Simulation summary

| compound | space group | case | functional | remark | result |
|---|---|---|---|---|---|
| InGaZnO4 (indium gallium zinc oxide) | #10 | oxygen interstitial (O_i), Ga and Zn ordered in rows, charge -1, spin 1/2, about Cs symmetry, nucleus: O with 1 Ga at 1.96 Å and 3 In at 2.12 to 2.34 Å, 4.45 Å from the atom with the most spin | DFT-HSE06 | this charge is never the stable one; the state is in doubt | principal ¹⁷O hyperfine value (smallest in size) -15.8 MHz; principal ¹⁷O hyperfine value (middle in size) -15.9 MHz; principal ¹⁷O hyperfine value (largest in size) -47.5 MHz; core-polarization part of the isotropic ¹⁷O hyperfine coupling 8.68 MHz |
| the gas-phase reaction Al(CH2CHCH2)(CH3)2 → AlH(CH3)2 + CH2CCH2 | - | - | RPBE//PBE0-D3(BJ) | the same calculation in ωB97M-V missed its lab check on main-group barriers; a bond opens before this saddle, over an unknown barrier | activation enthalpy at 298 K (one step) 159.7 kJ/mol |
| ScSi (scandium silicide) | #63 | randomly distributed Si vacancies, c = 6.2/100 per lattice site, or 12% relative to Si sites only | r2SCAN on PBEsol geometries | run without spin, though such a defect may be magnetic | density of states at the Fermi level 0.57 states/(eV atom) |
| bare Mo(110) versus 4H-SiC(0001), with one H on each top Si atom | - | initial uptake of MoO2Cl2 after the inhibitor aniline (100 Pa; a full layer wherever it stays), precursor at 10 Pa | transition-state theory on r2SCAN+rVV10 (no better than guessing on published processes) | this method missed its lab check on sticking probabilities; first steps on ideal surfaces, not a film's selectivity; the limits are for a further step that takes 1 s or no time; this approach missed its lab check on selectivity; uptake on Mo(110) may be too high | lower limit of log10 of the uptake rate on Mo(110) over that on H-terminated SiC (250 °C) 5.8; lower limit of log10 of the uptake rate on Mo(110) over that on H-terminated SiC (400 °C) 2.1; lower limit of log10 of the uptake rate on Mo(110) over that on H-terminated SiC (550 °C) 1.7; upper limit of log10 of the uptake rate on Mo(110) over that on H-terminated SiC (250 °C) 13.3; upper limit of log10 of the uptake rate on Mo(110) over that on H-terminated SiC (400 °C) 12.3; upper limit of log10 of the uptake rate on Mo(110) over that on H-terminated SiC (550 °C) 13.0 |
| a single Mo adatom on Cu(100) under 3% of biaxial tension | - | - | transition-state theory on PBEsol with r2SCAN+rVV10's prefactor | not checked against measurements | rate per path of hopping in the easiest direction (25 °C) 45 s⁻¹; rate per path of hopping in the easiest direction (100 °C) 6600 s⁻¹; rate per path of hopping in the easiest direction (250 °C) 2e+06 s⁻¹; rate per path of hopping in the easiest direction (400 °C) 4.6e+07 s⁻¹ |
| Mo | #229 | Si randomly substituted for Mo, 12.0 defects per 100 lattice sites | r2SCAN on PBEsol geometries | - | rough share of the projected density of states at the Fermi level (on Mo) 99 %; rough share of the projected density of states at the Fermi level (on Si) 1 % |
| cyclic CH2CH2CH2CH2CHCH adsorbed on the Co(0001) surface | - | - | rev-vdW-DF2 | this method missed its lab check on binding energies | harmonic free energy of adsorption at 10 Pa (200 °C) 0.18 eV; harmonic free energy of adsorption at 10 Pa (300 °C) 0.45 eV; harmonic free energy of adsorption at 10 Pa (400 °C) 0.72 eV |
| gas-phase ion-pair formation e⁻ + AlMeF2 → AlF2⁻ + CH3⁺ + e⁻ | - | - | CCSD(T)//ωB97X-D3(BJ) | not checked against measurements | thermochemical threshold energy at 0 K 11.44 eV |
| a-In–Ga–Zn–O with cation ratio In:Ga:Zn = 5:1:6 | - | Zn atom (neighbours O at 1.86, 1.95 and 1.98 Å; H at 1.75 Å; nearest metal Zn at 2.60 Å; 1.75 Å from the defect) at an O vacancy holding one H (charge 0; as H on metal; the missing O was bonded to 2 In and 2 Zn; nearest metals Zn at 1.9 Å, Zn at 2.1 Å, In at 2.1 Å, In at 2.3 Å and In at 3.7 Å) | LAK on r2SCAN geometries | a learned potential made the glass; this form is never the stable one in HSE06 | net s spin on the atom (in its PAW sphere) 0.002 electrons; net p spin on the atom (in its PAW sphere) 0.019 electrons; net d spin on the atom (in its PAW sphere) 0.022 electrons |
| w-GaN:Er with Er at 4.17% of cation sites | - | no applied stress, one SQS realization with cell contents Ga46Er2N48 | DFT (LDA) | the same calculation in HSE06 missed its lab check; 4f levels left out | calculated band gap (counting any defect levels) 2.15 eV |
| non-crystalline SiO2 with 1 mol of OH per 6 mol of Si (simulation cell Si36O75H6) | - | one He atom, at one cell's lowest site, centred 3.2 Å from the nearest atom of the undisturbed glass, closest contacts He to O 3.20 Å and He to O 3.21 Å, at rest | r2SCAN+rVV10 | the glass is a bond-switching model | Bader charge of He -0.01 e; largest displacement of an atom of the glass 0.03 Å; strain energy of the glass 0.00 eV |
| reaction TiCpCl3* → TiCpCl2* + Cl* on Al-terminated γ-TiAl(110) | - | - | optB88-vdW//rev-vdW-DF2 | the same calculation in rev-vdW-DF2 missed its lab check; only an estimate, as no saddle converged | activation barrier from the adsorbed reactant 0.17 eV; energy of the transition state relative to the gas-phase reactant -0.91 eV |
| Pd(110) without adsorbates | - | recoil ejection of Pd from the surface, outermost Pd atom (7 Pd–Pd bonds to the surface) given a recoil energy of 5.061 eV along the outward normal, 0.86 nm² cell, 0 K, single trajectory | r2SCAN molecular dynamics | - | gain in potential energy (at 17.2 fs) 0.52 eV; gain in potential energy (at 36.91 fs) 1.43 eV; gain in potential energy (at 59.46 fs) 2.32 eV; gain in potential energy (at 81.36 fs) 3.01 eV; gain in potential energy (at 113 fs) 3.69 eV; gain in potential energy (at 148.98 fs) 4.15 eV |
| 8-formula-unit anatase TiO2 supercell with 4 Zr substituted for Ti | - | P21, one SQS relaxed to σij = 0, ideal anatase frame with a ≤ b, single domain, 0 K, constant strain | DFT-PBEsol | the same calculation in r2SCAN+rVV10 missed its lab check; functionals disagree on how polar it is; seems to include a switch that may be irreversible; the cell is polar, so this may be a frozen ferroelectric's response | permittivity between fields of ±1 MV/cm (along b) 89.7; polarization induced by 1 MV/cm (along b, in the stiffer sense) 3.30 μC/cm²; energy density stored at 1 MV/cm (along b, in the stiffer sense) 1.55 J/cm³; polarization induced by 1 MV/cm (along b, in the softer sense) 12.41 μC/cm²; energy density stored at 1 MV/cm (along b, in the softer sense) 3.34 J/cm³ |
| wurtzite GaN with Sc on 41.7% of the cation sites, with the dopants filling whole columns along c | - | stress-free, Ga28Sc20N48 cell, lowest unconstrained path found for polarization reversal in 48 formula units | HSE06 on r2SCAN+rVV10 geometries | not checked against measurements | switching barrier 79.4 meV per formula unit |
| the gas-phase reaction HfF(OH)3 → HfF(OH)2 + OH | - | - | ωB97M-V//PBE0-D3(BJ) | not checked against measurements | bond dissociation enthalpy at 298 K 544.7 kJ/mol; Gibbs energy of reaction at 298 K and 1 bar 500 kJ/mol; Gibbs energy of reaction at 500 K and 1 bar 471 kJ/mol; Gibbs energy of reaction at 700 K and 1 bar 444 kJ/mol |
| OH-terminated amorphous Al2O3 (7.2 OH nm⁻²) | - | MoO2Cl2 adsorbed on a full inhibitor layer of CF3COOH (bound by CF3COOH + OH* → C2O2F3* + H2O; 3.6 per nm²), less one molecule per cell,, surface cell area 1.11 nm² | rev-vdW-DF2//r2SCAN+rVV10 | not checked against measurements; one patch of a glass that a learned potential made; the slab has a lower form | molecular adsorption energy (negative if bound) -0.92 eV |
| amorphous In-Ga-Zn oxide (In:Ga:Zn = 5:1:3) | - | In atom (with a share of the trapped electrons; neighbours O at 2.17, 2.19 and 2.27 Å; nearest metal Zn at 2.76 Å; 1.35 Å from the defect) at an O vacancy (charge 0; the missing O was bonded to 2 In and 2 Zn; nearest metals In at 1.4 Å, Zn at 1.8 Å, Zn at 2.6 Å, In at 2.6 Å and Zn at 3.1 Å) | HSE06 on r2SCAN geometries | such values missed their lab check, which had only other elements; a learned potential made the glass | quadrupole coupling C_Q of ¹¹⁵In 265 MHz; field-gradient asymmetry η 0.36 |
| an O vacancy near the interface of amorphous ZrO2 on amorphous SiO2 | - | 2.7 Å into the amorphous ZrO2 from interface 1, at a site bonded to 3 Zr, Fermi level at the VBM of amorphous ZrO2, against O2 molecules | HISS | one site in one model; includes a wider rearrangement of the stack; not converged with the cell's size; not checked against measurements | formation energy (charge +1) 0.70 eV; formation energy (charge 0) 6.13 eV |
| monoclinic ZrO2 | P21/c | interstitial B, in the lowest form on its migration path | DFT-HSE06 | a rival form or path lies close; not checked against measurements | relaxation volume (charge +3, Fermi level at the valence band top) 7.4 Å³; relaxation volume (charge +3, Fermi level at the conduction band bottom) 5.7 Å³ |
| Si-H bond oxidation by HO2⁻ in water (Si cluster model Si(SiH3)F2-H) | - | explicit solvation by 3 extra H2O, etchant conc. 1 M, nonconcerted oxidation, alternate mechanism to the lowest found | DLPNO-CCSD(T)/CBS//B3LYP-D4 plus ωB97M-V/SMD solvation | this method missed its lab check; rough, as a constrained structure stands in for a saddle | Gibbs energy barrier at 25 °C (largest rise from the reactants or any minimum reached first) 52.4 kJ/mol |
| In_6 on 2D hexagonal BN (monolayer) | - | unreacted with the surface | HSE06+D3(BJ)//r2SCAN+rVV10 | the same calculation in r2SCAN+rVV10 missed its lab check | energy of the heaped or upright form less the flat-lying form -0.09 eV |
| 4H-SiC | - | silicon on the carbon site (Si_C), 4H polytype, charge +1, nearly C3v symmetry, local vibrational mode: the only one, in a phonon gap | DFT-r2SCAN | its lab check passed, but had no case like this; may depend on the cell's size and k-points | harmonic wavenumber 670 cm-1; harmonic wavenumber (³⁰Si in place of ²⁸Si at the defect's Si) 660 cm-1 |
| bare InP(110) | - | Mo atom (in ClMoO2; bonded to 2 O and Cl, and to P of the surface) of the adsorbed product of the step MoO2Cl2 → MoO2Cl* + Cl*, coverage 0.68 per nm² | PBEsol ΔSCF on r2SCAN+rVV10 geometries | its lab check passed, but had no case like this; its calibration, in a metal, may not carry over; the product may have lower forms; less sure, as electrons probably drifted into a level that the hole pulls down; functionals disagree widely; less sure for a transition metal in a compound | core-level Mo 3d5/2 binding energy (from the vacuum level of the adsorbate-free surface, calibrated to one measured line) 235.50 eV |
| rhombohedral YOF | #166 | interstitial titanium (Ti_i) | G0W0@r2SCAN + r2SCAN relaxation energies | a lower state may be missing; less sure for a partly filled d or f shell; an unsure finite-size correction; a charge may not be stable; the host's gap may be too narrow; not converged with the cell's size; not checked against measurements | transition level above valence band (+4/+3) 2.44 eV |
| ZrN | Fm-3m | F trapped at a vacancy of Zr, F next to 3 Zr and 4 N | DFT-r2SCAN | not checked against measurements | binding energy of interstitial F to the vacancy (positive if they attract, without zero-point energy) 1.40 eV; binding energy of interstitial F to the vacancy (positive if they attract, with zero-point energy) 1.42 eV |
| gas-phase dissociation SnF4(SMe2) → SnF4 + Me2S | - | - | PBE0-D3(BJ)//ωB97X-D3(BJ) | not checked against measurements | bond dissociation energy at 0 K 1.03 eV |
| gas-phase dissociative ionization e⁻ + AsCl2(NEtMe) → AsCl2⁺ + NEtMe + 2 e⁻ | - | - | PBE0-D3(BJ)//ωB97X-D3(BJ) | not checked against measurements | thermochemical threshold energy at 0 K 11.11 eV |
| monoclinic HfO2 | #14 | vacant hafnium site (Va_Hf), defect charge +1, electron spin 1/2, point symmetry ~C1 | DD-PBE0 on HSE06 geometries | a lower, rearranged state exists; the state is in doubt | net spin on all the Hf atoms -0.03 electrons; net spin on all the O atoms 1.02 electrons |
| gaseous MnCp | - | name: (cyclopentadienyl)manganese | ωB97X-D3(BJ) | - | Mn-C distance (center to ligand) 2.388 Å |
| ScAl7N8 | Cm | C on Al's site, an ordered alloy, on the 2a site with 4 N neighbours at a mean 1.91 Å | DFT-HSE06 | a charge may not be stable; the host's gap may be too narrow; this method missed its lab check | transition level above valence band (-1/-2) 5.01 eV; transition level below conduction band (-1/-2) 0.37 eV; transition level above valence band (-2/-3) 5.19 eV; transition level below conduction band (-2/-3) 0.18 eV |
| a-In–Ga–Zn–O with cation ratio In:Ga:Zn = 1:1:2 | - | Zn atom (bonded to 4 O; to 5 O without the defect; 2.32 Å from the defect) at an O vacancy (charge +2; the missing O was bonded to 1 In and 3 Zn; nearest metals Zn at 2.0 Å, Zn at 2.0 Å, Zn at 2.3 Å, In at 2.4 Å and In at 3.3 Å) | HSE06 on r2SCAN geometries | such values missed their lab check; a learned potential made the glass; includes a lasting rearrangement of the glass; the sign means little, as η is near 1 | quadrupole coupling C_Q of ⁶⁷Zn -16.8 MHz |